Simulation summary

Formula  Symmetry  Functional  Computed band gap E_g [eV]
In2AlNAs2  I-4m2, no. 119  r2SCAN  0.00